Calculated properties

| Compound | Symmetry | System | Method | Remark | Result |
|---|---|---|---|---|---|
| CSi3O8 | C2/m, no. 12 | - | GGA-PBE | - | formation energy -1.65 eV per atom |
| orthorhombic SiS2 | - | - | revPBE+D3(BJ) | - | hole mass (harmonic mean over directions) 1.558 m_e |
| W2S3Se | - | nanosheet | HSE06@PBE | doubtful | electron affinity 3.06 eV |
| Mn4WVCr2 | R-3m, no. 166 | +2.25% biaxial strain in the (0001) plane | GGA-PBEsol | - | lattice constant a 4.111 Å; lattice constant c 19.34 Å; density 9.829 g/cm³; mean distance to the nearest neighbour 2.369 Å; shortest distance from V to its first shell of neighbours 2.385 Å; longest distance from V to its first shell of neighbours 2.493 Å |
| WTi2CN2 | P3m1, no. 156 | - | PET-OMAD-S (machine-learned potential) | - | shear modulus (Hill average) 143.7 GPa; Young's modulus (Hill average) 366.8 GPa; elastic constant C11 457.8 GPa; elastic constant C12 151.0 GPa; elastic constant C13 209.0 GPa; elastic constant C33 409.3 GPa |
| PdCoFe2 | P4/mmm, no. 123 | - | GGA-PBEsol | - | magnetic moment 1.92 μB per atom |
| niccolite (NiAs) | - | - | GGA-PBE | without LO-TO splitting | highest zone-center phonon 277 cm⁻¹ |
| Ti2ZrPb3O9 | P4mm, no. 99 | - | GGA-PBE | - | formation energy -2.37 eV per atom |